We ran TM on CaRhSi (P4/nmm) and found that its DOS within ~0.2 eV of E$_{F}$ is 0.480 states/eV per atom.
When the (100) surface of HfCo2Ga5 (I4/mmm) (7.8 Å film) is calculated with GGA-PBEsol, the DOS within ~0.2 eV of E$_{F}$ is 0.680 states/eV per atom and the highest spin magnetic moment among all atomic sites is 0.000 Bohr magnetons.
When Mo$_{2}$SeTe$_{3}$ (Pm, monoclinic) is calculated with HSE06+D3(BJ), the DOS within ~0.2 eV of E$_{F}$ is 0.141 states/eV per atom.
When the (100) surface of HfPtPd2 (I4/mmm) (4.0 Å film) is calculated with rev-vdW-DF2, the DOS within ~0.2 eV of E$_{F}$ is 0.455 states/eV per atom.